Calculated properties

Compound; System; Method; Remark; ²H quadrupolar coupling constant (C_Q) [MHz]; Asymmetry parameter η of the electric field gradient tensor
underdense amorphous InGaZnO4 of density 5.24 g/cm³; "H atom (neighbours Zn at 1.68 Å (which has 4 O), Zn at 1.75 Å (3 O); nearest O at 2.50 and 2.62 Å) at interstitial H (charge -1; as H on metal; nearest metals Zn at 1.7 Å, Zn at 1.8 Å, Zn at 2.9 Å, In at 3.0 Å and Ga at 3.6 Å)"; r²SCAN; "such values missed their lab check, which had only other elements; a learned potential made the glass; usually not the lowest form at this charge; includes a lasting rearrangement of the glass"; -0.037; 0.67